Compound & Space group & System & lab value & Functional & Remark & Result \\
\hline
molybdenite (MoS2) & P63/mmc, no. 194 & - & Young's modulus 200 GPa (bulk, approximate) & r²SCAN+rVV10 & - & shear modulus 40 GPa; elastic modulus 97 GPa \\
NiZn4 & I4/m, no. 87 & (231) face, without spin polarization & - & r²SCAN & - & surface energy γ 1.1 J/m2 \\
InAl2P3 & Cc & interstitial Ag & - & r²SCAN, against HSE06's band edges & - & donor transition level below the conduction band minimum 0.11 eV; acceptor ionization energy 2.21 eV; deepest defect transition level, from the nearer of the VBM and CBM 0.11 eV \\
Sc4Bi2O & I4/mmm & - & - & r²SCAN+rVV10 & - & ΔE_f -1.4 eV atom⁻¹ \\
Ag5Ba2S6Y & C2/m, no. 12 & - & - & r²SCAN+rVV10 & - & theoretical density 5.69 g/cm3; formation energy ΔE_cp relative to the most competing phases -12 meV/atom; cohesive energy per atom 4.33 eV atom⁻¹ \\
spinel Fe2MnO4 & - & (100) face & - & r²SCAN+U & - & adsorption energy of H2O at a cation site -1.22 eV; adsorption energy of NH3 at a cation site -1.20 eV; adsorption energy difference (H2O minus NH3) at a metal or metalloid cation site -0.02 eV \\
AlNbO4 & I41md, no. 109 & - & - & HSE06 & - & ΔE_f -2.9 eV atom⁻¹ \\
AlN2Ti & P4/mmm, no. 123 & (001) face & - & RPA, on RPBE's structures & - & ΔE_ads of CO at the RPA level -0.71 eV \\
AgCuZnSnTe4 & I-4 & elements: metals & - & r²SCAN & - & energy cost of the most favourable interchange of two atoms of different species -0.03 eV \\
pyrochlore O7Sc2Si2 & Fd-3m, no. 227 & Fe interstitial & - & r²SCAN, against HSE06's band edges & - & donor transition level below the conduction band minimum 1.00 eV; deepest defect transition level, from the nearer of the VBM and CBM 2.54 eV \\
Ge4Lu6O17 & P2/c, no. 13 & - & - & r²SCAN & - & K_0 123 GPa \\
Cu2Na2Te4Th & C2/m, no. 12 & - & - & r²SCAN & - & ΔE_f -0.9 eV atom⁻¹ \\
double perovskite MnNiO6Tb2 & - & (10-1) face & - & r²SCAN+U & - & surface energy γ 1.7 J/m2 \\
GaPt3Y4 & Pm, no. 6 & (210) face, slab: large & - & BEEF-vdW, on RPBE's structures & - & CO adsorption energy (BEEF-vdW) -1.36 eV \\
Ca2Au5Zn5 & Pmmm & - & - & r²SCAN & - & K_0 93 GPa \\
Bi8CoGa15P8 & C2, no. 5 & (021) face & - & r²SCAN+rVV10 & - & surface energy γ 0.8 J/m2 \\
Ba2Pt & R-3m, no. 166 & - & - & r²SCAN+rVV10 & - & ΔE_f -0.7 eV atom⁻¹ \\
Cd5STe4 & R3m, no. 160 & (11-23) face & - & r²SCAN+rVV10 & - & surface energy γ 0.4 J/m2 \\
Te5Ti & Cmcm, no. 63 & - & - & r²SCAN+D4 & - & elongation of the Wulff shape 1.31; equilibrium morphology flatness 2.46; area fraction of the dominant facet family in the Wulff shape 48 %; average surface energy of the equilibrium crystal shape 0.23 J/m2; formation energy ΔE_f for a 5 nm crystallite -0.343 eV atom⁻¹; ECS sphericity 0.78 \\
LaAg & Pm-3m & - & band gap 0 eV (a metal, no gap) & LDA & - & calculated band gap 0.0 eV \\
AcPt2Al & P63/mmc & - & - & r²SCAN & - & net spin moment 0.0 μB per atom \\
Cu2GaTi & Fm-3m, no. 225 & - & - & r²SCAN & - & ΔE_f -0.3 eV atom⁻¹ \\
BaPtIn6 & P4/mmm & - & - & r²SCAN & - & theoretical density 8.00 g/cm3; formation energy ΔE_cp relative to the most competing phases 18 meV/atom; cohesive energy per atom 3.29 eV atom⁻¹; electronic DOS g(E_F) 0.31 per eV per atom \\
MnPt5 & Cmmm, no. 65 & - & - & r²SCAN & the magnetic order is undecided & maximum magnetic moment on an individual atom 4.08 μB; μ_0M_s 0.00 T; magnitude of the spin polarisation P at the Fermi energy 0.00 %; energy advantage of parallel spin alignment over the best alternative arrangement -5 meV per magnetic atom \\
Ag2MgSiSe4 & I-42m & - & - & TASK & - & calculated band gap 2.2 eV \\
Bi17ErO36Sc6 & P1, no. 1 & without spin polarization & - & r²SCANh & - & ΔE_f -2.0 eV atom⁻¹ \\
Ge2Ni3Rh & Pmc21, no. 26 & - & - & r²SCAN & - & ΔE_f -0.3 eV atom⁻¹ \\
Rh3Sn2Tb & P-3m1, no. 164 & face: (0 0 1) & - & r²SCAN, with faces that a learned potential relaxed and DFT didn't & - & 5 nm particle formation energy from slabs optimized with a machine learning potential rather than DFT -0.501 eV atom⁻¹ \\
H14SiC4N2F6 & P-1, no. 2 & - & - & r²SCAN+rVV10 & - & calculated band gap 8.0 eV \\
S6ScTa2 & C2/m, no. 12 & - & - & r²SCAN+rVV10 & - & net spin moment 0.0 μB per atom \\
GePd2Tb & Pnma, no. 62 & - & - & r²SCAN & 4f moments left out & net spin moment 0.0 μB per atom \\
BPd5 & P21/c, no. 14 & (100) face & - & RPBE & - & work function 4.6 eV \\